1. Y-Ni-Pt compound Y3NiPt in P21/m, no. 11: r²SCAN net magnetization 0.0 μ_B/atom
2. La4Ge7 in C2221: r²SCAN mass per unit volume 6.56 g/cc, ΔE vs. competing phases 1 meV atom⁻¹, cohesive energy of the solid 4.72 eV atom⁻¹, D(E_F) 0.39 per eV per atom